Calculated properties

Compound, Symmetry, Method, Remark, Result
tetragonal Mn3Ni12Ag, P4/mmm, r2SCAN+SOC, -, μ₀M_spin 1.19 T
La6Ru2N, P21/c, r²SCAN, -, shortest La–N bond length 2.53 Å; shortest La–Ru bond length 2.56 Å
rhombohedral Cs2B12Br12, R-3, r2SCAN+rVV10, -, pressure derivative of the band gap -63.6 meV/GPa; theoretical slope of Eg versus the natural logarithm of volume 0.64 eV; theoretical aV (lowest direct gap) 0.50 eV; bulk modulus (K) 10.1 GPa
Ba4ZnAl3, Pmm2, r²SCAN, -, elastic constant C11 68.6 GPa; elastic constant C12 4.0 GPa; elastic constant C13 9.4 GPa; elastic constant C22 45.7 GPa; elastic constant C23 20.2 GPa; elastic constant C33 33.0 GPa
tetragonal Sc5ZnGa4, P4/mmm, r²SCAN, -, average Bader volume per Sc atom 12.2 Å³; average Bader volume per Zn atom 23.5 Å³; average Bader volume per Ga atom 25.2 Å³
monoclinic PbEu(OH)2Br2, Cm, r²SCAN, -, Eu-projected spin moment magnitude from a calculation with spin-orbit coupling 6.67 μ_B; net spin magnetisation including spin-orbit coupling 6.94 μB per formula unit
hexagonal PtAg3, P-6m2, r²SCAN, -, absorptive part of the interband relative permittivity at 3 eV 7.1; absorptive part of the interband relative permittivity at 5 eV 4.4
hexagonal Sr2Au2SbAs, P-6m2, r2SCAN+rVV10, -, mean atomic volume 26.1 Å3/atom
HoRh2, Fd-3m, r²SCAN, 4f levels left out, theoretical band-gap energy 0.00 eV
MnVF5, Immm, HSE, -, theoretical direct band gap 3.67 eV
orthorhombic CaBi2F11, Ibam, r²SCAN, -, theoretical electronic band gap Eg with SOC included 0.00 eV
hexagonal La2Au3As3, P63/mcm, r2SCAN+rVV10, -, shortest Au–As bond length 2.52 Å; shortest La–As bond length 3.25 Å